First-principles data

Calculations on the (100) surface of Fr5AuBr4 in I4/mmm (10.3 Å film) with HSE06 yield an IP of 4.6 eV.
With HSE06, we obtain for the (11$\bar{2}$0) surface plane of calcium hafnate (CaHfO$_{3}$) in No. 148 (5.5 Å film) an IP of 6.9 eV.
With r²SCAN, we obtain for the (100) surface plane of cesium iodate (CsIO$_{3}$) in No. 31 (13.1 Å film) an IP of 6.4 eV.
Calculations on MgCd$_{2}$Se$_{3}$(10$\bar{1}$0) in No. 164 (3.4 Å film) with PBEsol yield an IP of 5.2 eV.
Calculations on Al$_{4}$N$_{2}$PAs(11$\bar{2}$0) in No. 156 (8.8 Å film) with r²SCAN yield an IP of 5.0 eV.
With r²SCAN, we obtain for the (110) surface of NaO2 in Pa-3 (7.7 Å film) an IP of 4.1 eV.
Calculations on LaBiO$_{2}$Te(100) in No. 107 (8.1 Å film) with r²SCAN yield an IP of 4.0 eV.
With r2SCAN+SOC, we obtain for SrLa$_{2}$S$_{2}$F$_{4}$(100) in No. 139 (4.0 Å film) an IP of 5.8 eV.
Measurements on CdS (phase not stated) find an ionisation energy of 7.26 eV (photothreshold). Calculations on the (11-20) surface of CdS in R3m (10.3 Å film) with PBEsol yield an IP of 6.0 eV.
Calculations on the (100) surface of LiFeO3 in Pnna (9.5 Å film) with r²SCAN (remark: not the ground state) yield an IP of 7.1 eV.
With LDA, we obtain for the (010) surface of PbCd3Se2Te2 in Amm2 (10.1 Å film) an IP of 5.4 eV.
Calculations on the (0001) surface of SrCa8Bi6 in R-3 (14.5 Å film) with HISS+SOC yield an IP of 3.5 eV.